Q: What does ωB97M-V//ωB97X-D3(BJ) give for gaseous ReI (name: rhenium monoiodide) (remark: a ground state's spin is unsure)?
A: The Re 6s contribution to the orbital from which the electron is removed in vertical ionisation is 37 %, the I 5p contribution to the orbital from which the electron is removed in vertical ionisation is 36 %, the Re 5d contribution to the orbital from which the electron is removed in vertical ionisation is 14 %, the fraction of the vertically ionized orbital outside the occupied free-atom shells is 11 % and the r_rms of the orbital vacated on vertical ionisation is 2.2 Å.

Q: What does ωB97M-V//ωB97X-D3(BJ) give for gaseous ReO(OMe) (name: methoxooxorhenium)?
A: The Re 6s contribution to the orbital from which the electron is removed in vertical ionisation is 55 %, the Re 5d contribution to the orbital from which the electron is removed in vertical ionisation is 38 %, the O 2p contribution to the orbital from which the electron is removed in vertical ionisation is 6 % and the r_rms of the orbital vacated on vertical ionisation is 1.6 Å.

Q: What does ωB97M-V//ωB97X-D3(BJ) give for gaseous ReOF (name: fluorooxorhenium)?
A: The Re 6s contribution to the orbital from which the electron is removed in vertical ionisation is 50 %, the Re 5d contribution to the orbital from which the electron is removed in vertical ionisation is 45 % and the r_rms of the orbital vacated on vertical ionisation is 1.5 Å.